PBEsol on r2SCAN geometries predicts that Re migration by the vacancy mechanism in Al3Sc (Pm-3m) (on Al's site, paired with a vacancy of Al, rich limits set by the pure elements or spontaneous vacancies, ignoring other compounds) (remark: the same calculation in r2SCAN missed its lab check; diffusion in real samples may be far faster) has an Al-rich activation energy for diffusion via equilibrium vacancies of 3.90 eV and a Sc-rich activation energy for diffusion via equilibrium vacancies of 3.27 eV.

optB86b-vdW on r2SCAN geometries gives nickel diffusion via vacancies in PtAl2 (Fm-3m, #225) (Al-substitutional, in a pair with V_Al, rich limits at Δμ_i = 0 or zero vacancy formation energy, whichever is reached first, without other compounds) (remark: the same calculation in r2SCAN missed its lab check; diffusion in real samples may be far faster) a Pt-rich activation energy for diffusion via equilibrium vacancies of 1.89 eV and an Al-rich activation energy for diffusion via equilibrium vacancies of 3.21 eV.

r²SCAN gives Fe migration by the vacancy mechanism in ZrN (Fm-3m) (on N's site, paired with a vacancy of N, rich limits set by the pure elements or spontaneous vacancies, ignoring other compounds) (remark: this method missed its lab check; diffusion in real samples may be far faster) a Zr-rich activation energy for diffusion via equilibrium vacancies of 2.79 eV and a N-rich activation energy for diffusion via equilibrium vacancies of 5.00 eV.

PBEsol on r2SCAN geometries predicts that rhodium diffusion via vacancies in Ta2AlC (P6_3/mmc, #194) (Al-site substitutional–vacancy pair, vacancy also on the Al site) (remark: the same calculation in r2SCAN missed its lab check; diffusion in real samples may be far faster) has an activation energy of diffusion with equilibrium vacancies, referenced to bulk Al of 3.88 eV.

RPBE on r2SCAN geometries gives zinc diffusion via vacancies in VN (P-6m2, #187) (at a V lattice site with a paired V vacancy, rich limits bounded by the pure elements or by spontaneously forming vacancies, no competing compounds included) (remark: the same calculation in r2SCAN missed its lab check; a structure wasn't relaxed in its final electronic state; diffusion in real samples may be far faster) a V-rich activation energy for diffusion via equilibrium vacancies of 6.03 eV and a N-rich activation energy for diffusion via equilibrium vacancies of 4.08 eV.

RPBE on r2SCAN geometries gives Ta migration by the vacancy mechanism in TiSi2 (Cmcm) (on Ti's site, paired with a vacancy of Ti, axes a < c < b, rich limits set by the pure elements or spontaneous vacancies, ignoring other compounds) (remark: the same calculation in r2SCAN missed its lab check; an upper bound; diffusion in real samples may be far faster) a Ti-rich activation energy for diffusion via equilibrium vacancies of 7.35 eV and a Si-rich activation energy for diffusion via equilibrium vacancies of 5.98 eV.

RPBE on r2SCAN geometries predicts that Ca migration by the vacancy mechanism in NiAl (Pm-3m) (on Al's site, paired with a vacancy of Al, rich limits set by the pure elements or spontaneous vacancies, ignoring other compounds) (remark: the same calculation in r2SCAN missed its lab check; diffusion in real samples may be far faster) has a Ni-rich activation energy for diffusion via equilibrium vacancies of 2.23 eV and an Al-rich activation energy for diffusion via equilibrium vacancies of 3.27 eV.

optB86b-vdW on r2SCAN geometries predicts that bismuth diffusion via vacancies in WC (P-6m2, #187) (C-substitutional, in a pair with V_C, rich limits at Δμ_i = 0 or zero vacancy formation energy, whichever is reached first, without other compounds) (remark: the same calculation in r2SCAN missed its lab check; diffusion in real samples may be far faster) has a W-rich activation energy for diffusion via equilibrium vacancies of 5.87 eV and a C-rich activation energy for diffusion via equilibrium vacancies of 6.37 eV.

RPBE on r2SCAN geometries predicts that rhenium diffusion via vacancies in RuSi (Pm-3m, #221) (Si-substitutional, in a pair with V_Si, rich limits at Δμ_i = 0 or zero vacancy formation energy, whichever is reached first, without other compounds) (remark: the same calculation in r2SCAN missed its lab check; may not be converged with the cell's size; diffusion in real samples may be far faster) has a Ru-rich activation energy for diffusion via equilibrium vacancies of 1.64 eV and a Si-rich activation energy for diffusion via equilibrium vacancies of 2.11 eV.

RPBE on r2SCAN geometries gives calcium diffusion via vacancies in TiB2 (P6/mmm, #191) (Ti-substitutional, in a pair with V_Ti, rich limits at Δμ_i = 0 or zero vacancy formation energy, whichever is reached first, without other compounds) (remark: the same calculation in r2SCAN missed its lab check; may not be converged with the cell's size; diffusion in real samples may be far faster) a Ti-rich activation energy for diffusion via equilibrium vacancies of 10.73 eV and a B-rich activation energy for diffusion via equilibrium vacancies of 7.62 eV.

r²SCAN gives Sb migration by the vacancy mechanism in Ir (Fm-3m) (on Ir's site, paired with a vacancy of Ir) (remark: this method missed its lab check on differences between solutes) an intrinsic diffusion activation energy (equilibrium vacancies) of 3.74 eV and an extrinsic diffusion activation energy (fixed vacancy concentration) of 2.08 eV.

RPBE on r2SCAN geometries gives iridium diffusion via vacancies in RuTi (Pm-3m, #221) (Ru-substitutional, in a pair with V_Ru, rich limits at Δμ_i = 0 or zero vacancy formation energy, whichever is reached first, without other compounds) (remark: the same calculation in r2SCAN missed its lab check; an upper bound; diffusion in real samples may be far faster) a Ru-rich activation energy for diffusion via equilibrium vacancies of 6.72 eV and a Ti-rich activation energy for diffusion via equilibrium vacancies of 5.24 eV.